Simulation summary

r2SCAN meta-GGA run on NaCdAlF6 in Pnma finished: minimum matching area on Ge(001) within 2% lattice mismatch = 225 Å², strain ε at the optimal simple lattice match with Ge(001) = 10.1 %